| crystal | space group | system | method | remark | result | experimental value |
|---|---|---|---|---|---|---|
| ruthenium disulfide (RuS2) | #194 | - | PET-MAD-S 1.6 (machine-learned potential) | doubtful: it includes the strain energy of another functional's geometry | total energy with respect to the pyrite-type structure 456.7 meV per atom | - |
| Fe2Pt3Al | #65 | ferromagnetic (100) planes stacked antiferromagnetically | DFT-PBEsol | - | N(E) within ~0.4 eV of EF 1.275 states/eV per atom; largest on-site spin moment 2.851 μ_B; energy difference E − E(FM start) 271.3 meV per Fe atom | - |
| Ba2Ag2HfSe4S | #8 | - | PET-OMAD-S (machine-learned potential) | - | bulk modulus K 57 GPa | - |
| NbZn2Al | #123 | - | DFT-PBEsol | - | N(E) within ~0.2 eV of EF 0.237 states/eV per atom; average band velocity magnitude at EF 6.597 10⁵ m/s; Voigt–Reuss–Hill shear modulus 91.13 GPa; polycrystalline Young's modulus (Hill) 224.2 GPa; elastic constant C11 247.8 GPa; elastic constant C12 83.41 GPa | - |
| Cd2Hg2SeTe3 | #156 | - | DFT-r2SCAN | - | formation enthalpy -0.38 eV per atom | - |
| Ag2Sb2MnSe6 | C2 | C2 order with 67% unlike pairs | DFT-PBEsol | - | calculated energy band gap 0.00 eV | - |
| Gd3S2F4 | I4/mmm | +3% uniaxial strain along [001] | DFT-HSE06 | - | calculated energy band gap 0.00 eV | - |
| SnGeS3 | - | two-dimensional crystal, under an in-plane biaxial strain of +3% | HSE06@PBE | - | ionisation energy 6.34 eV | - |
| MnCuCo4Sn2 | #123 | (001) biaxial strain, ε = +0.75% | DFT-PBEsol | - | N(E) within ~0.4 eV of EF 0.942 states/eV per atom; spin polarization near the Fermi level -17.14 %; largest on-site spin moment 3.051 μ_B; E(ε) − E(0) 0.013 meV per atom; average in-plane stress (tensile positive) 0.185 GPa | - |
| perovskite-type Mn4C | #221 | - | MN15-L | doubtful | N(E) within ~0.2 eV of EF 0.383 states/eV per atom; spin polarization near the Fermi level 5.02 %; largest on-site spin moment 4.517 μ_B | - |
| Ti6IrS2 | #189 | - | PET-OMat-S (machine-learned potential) | - | Voigt–Reuss–Hill shear modulus 59.20 GPa; polycrystalline Young's modulus (Hill) 156.1 GPa; elastic constant C11 225.1 GPa; elastic constant C12 110.5 GPa; elastic constant C13 105.5 GPa; elastic constant C33 199.8 GPa | - |
| Ga3AsSb2 | Cm | - | DFT-PBEsol | - | calculated energy band gap 0.00 eV | - |
| CoMnS3 | #11 | - | mBEEF | - | magnetic moment per atom 0.51 μB/atom | - |
| Co3Pd2Fe3 | #156 | - | MACE-MPA-0 (machine-learned potential) | - | elastic constant C44 38.85 GPa; Poisson's ratio νH in the Hill approximation 0.359; polycrystalline longitudinal elastic wave velocity vl 4.917 km s⁻¹; vt (polycrystal) 2.304 km s⁻¹; Debye temperature from elastic constants 330.6 K | - |
| Hf3IrAu2Al3 | #189 | - | DFT-PBEsol | - | formation enthalpy -0.77 eV per atom | - |
| Li2CaAg2P2 | R-3m | - | PET-OMAD-S (machine-learned potential) | - | bulk modulus K 60 GPa | - |
| Cu10AlIn | #189 | (0001) biaxial strain, ε = -1% | optB88-vdW | - | N(E) within ~0.4 eV of EF 0.274 states/eV per atom | - |
| TaCoAgAl | #216 | in the TaRuAgAl lattice | SCAN | - | magnetic moment per atom 0.29 μB/atom | - |
| CoPd3 | #194 | - | TASK | - | N(E) within ~0.2 eV of EF 0.989 states/eV per atom; spin polarization near the Fermi level -75.93 %; largest on-site spin moment 2.363 μ_B | CoPd3 (phase not stated): ordered moment = 2 μB (for Co, neutron diffraction) |
| titanium disulfide (TiS2) | - | two-dimensional crystal, under an in-plane biaxial strain of +1% | SevenNet-l3i5 (machine-learned potential) | - | lowest zone-centre optic mode frequency (negative when imaginary) 144.4 1/cm | - |
| NbSe2 | Pa-3 | - | MACE-MPA-0 (machine-learned potential) | doubtful: it includes the strain energy of another functional's geometry | relative energy vs. the 2H polytype 441.9 meV per atom | - |
| La4Ag3Au | P4/mmm | at 1 GPa | MACE-MPA-0 (machine-learned potential) | - | cell volume per atom 27.4 Å³ per atom | - |
| MgZnSi2O6 | #156 | - | DFT-HSE06 | doubtful: it includes the strain energy of another functional's geometry | formation enthalpy -2.08 eV per atom | - |
| Ru2Pd8Ga | #12 | - | BEEF-vdW | - | N(E) within ~0.4 eV of EF 1.112 states/eV per atom | - |